Calculated properties

crystal	space group	system	method	result
CaAuZnSi2(001)	I-4m2, No. 119	terminated by a half layer of AuZn, with Si beneath	r²SCAN	outward displacement of the outermost Au atoms relative to the slab centre -0.58 Å; outward displacement of the outermost Zn atoms relative to the slab centre -0.60 Å
Zr5TaN6	C2/m	(001) surface, ending in half a plane of Zr over 3 N	r²SCAN	outward displacement of the outermost Zr atoms relative to the slab centre -0.21 Å
La4Mg7Ge6	C2/m	(100) surface, ending in La over Mg	r²SCAN	outward displacement of the outermost La atoms relative to the slab centre -0.09 Å
RbCON4H(001)	P-1, No. 2	O-terminated, with C beneath	r²SCAN	outward displacement of the outermost O atoms relative to the slab centre -0.30 Å
LaPdSn(100)	Pnma, No. 62	La-terminated, with Sn beneath	r²SCAN	outward displacement of the outermost La atoms relative to the slab centre -0.36 Å
Sr3AlO4F	I4/mcm	(101) surface, ending in half a plane of O2F over Sr, O, SrAl, O, Sr, O2F and Sr	r²SCAN	outward displacement of the outermost O atoms relative to the slab centre -0.45 Å; outward displacement of the outermost F atoms relative to the slab centre -0.14 Å
HfTi6Sn4(10-11)	R-3m, No. 166	terminated by a half layer of Hf, with TiSn beneath	r²SCAN	outward displacement of the outermost Hf atoms relative to the slab centre -0.72 Å
Ge5Te4Se(107)	I4/mmm, No. 139	terminated by a half layer of Ge, with Te and Ge beneath	r²SCAN+rVV10	outward displacement of the outermost Ge atoms relative to the slab centre -0.40 Å
Y3IrGa3(010)	C2/m, No. 12	Y3IrGa3-terminated, with Y3IrGa3 beneath	r²SCAN	outward displacement of the outermost Ir atoms relative to the slab centre -0.08 Å
Zn(N3)2(20-1)	C2, No. 5	terminated by a half layer of N, with N beneath	r²SCAN	outward displacement of the outermost N atoms relative to the slab centre 0.03 Å
Zr2Ni7(001)	C2/m, No. 12	terminated by 2 Ni, with Zr beneath	r²SCAN	outward displacement of the outermost Ni atoms relative to the slab centre -0.06 Å
HfTaSn(110)	I4/mmm, No. 139	terminated by a half layer of Ta, with HfSn beneath	r²SCAN	outward displacement of the outermost Ta atoms relative to the slab centre -0.65 Å
Ba3PtS2(010)	Immm, No. 71	Ba3PtS2-terminated, with Ba3PtS2 beneath	r²SCAN+rVV10	outward displacement of the outermost S atoms relative to the slab centre -0.04 Å; outward displacement of the outermost Ba atoms relative to the slab centre -0.07 Å; outward displacement of the outermost Pt atoms relative to the slab centre -0.07 Å
LaCrTeO6(10-12)	P-31c, No. 163	terminated by 2 O, with 2 O and CrTe beneath	r²SCAN+U	outward displacement of the outermost O atoms relative to the slab centre -0.02 Å
Tl3B3S10(101)	P-1, No. 2	Tl-terminated, with 2 Tl beneath	r²SCAN	outward displacement of the outermost Tl atoms relative to the slab centre -0.17 Å
SrSnS2(010)	P21/c, No. 14	SrSnS-terminated, with S beneath	r²SCAN+rVV10	outward displacement of the outermost Sn atoms relative to the slab centre -0.03 Å; outward displacement of the outermost Sr atoms relative to the slab centre -0.06 Å; outward displacement of the outermost S atoms relative to the slab centre -0.01 Å